Q: What does LDA give for V<sub>3</sub>TiC<sub>2</sub>Ge<sub>2</sub> (P3m1)?
A: The DOS near E<sub>F</sub> (about ±0.4 eV) is 0.615 states/eV per atom.